DFT results

[HSE06 hybrid DFT] CdZnS2 [P-4m2]: volume = 22.6 Å³ per atom
[DFT (PBEsol)] Co-Ag-Cu compound Co3Ag2Cu2 [R3m, No. 160]: volume = 12.6 Å³ per atom
[HSE06 hybrid DFT] Ta2W3 [Fmmm]: volume = 16.6 Å³ per atom
[PET-OMAD-S (machine-learned potential)] BaAgCdGe2 (barium silver cadmium germanide) [F222, No. 22]: volume = 23.0 Å³ per atom